Computed values

r²SCAN run on Ba₂ZrRuO₆ (P4/mmm), Ca-for-Ba substitution, 1-in-8 replacement finished: substitutional energy = 0.7 eV
PBE+D3(BJ) run on ordered In₀.₅Ga₀.₅Se (P3̄m1), Si-for-Ga substitution, (0001)-oriented, in-plane biaxial strain of -1.2%, 1 of 8 sites doped (remark: doubtful) finished: substitutional energy = 1.6 eV
GGA-PBEsol run on WC-type NbN (P6̄m2), C-for-N substitution, 1-in-18 replacement finished: substitutional energy = 1.9 eV
SevenNet-0 (machine-learned potential) run on WMoCuAl₅ (P4/mmm), Pt-for-Cu substitution, 1-in-4 replacement finished: substitutional energy = -1.3 eV